Computed values

MgY2 in I4/mmm, +1.5% biaxial strain in the (100) plane by PET-OMat-S (machine-learned potential) → volume 30 Å³/atom
elpasolite Cs2NaYbCl6, biaxial ε_∥ = -2.4%, (001) plane by DFT (r2SCAN) (remark: doubtful) → hole mass (harmonic mean over directions) 1.629 m_e
Hf3CrAl2C2 (hafnium chromium aluminum carbide) in P3m1, #156, lattice parameters set to Ti3CrAl2C2 values by DFT (PBEsol) → density of states within about 0.2 eV of the Fermi level 0.391 states/eV per atom
BaMnAs2O8 in C2/m by MACE-MPA-0 (machine-learned potential) → lowest optical phonon at the zone centre (negative if imaginary) 57.61 cm⁻¹
ordered Mg0.125Cd0.75Zn0.125S in P-42m, #111, at a pressure of 1 GPa by hybrid DFT (HSE06) → change in volume -1.575 %
Au2AsPO8 in P-4 by DFT (PBEsol) → hole mass (harmonic mean over directions) 2.856 m_e
F5 O1 V2 in C2, #5, biaxial ε_∥ = -3.6%, (001) plane by SevenNet-l3i5 (machine-learned potential) → volume 13 Å³/atom
RuPtNi4Si6 (ruthenium platinum nickel silicide) in Pmm2, #25 by SevenNet-l3i5 (machine-learned potential) (remark: doubtful: it relaxed to a cell whose proportions differ from the given one's by over 8%) → volume 12 Å³/atom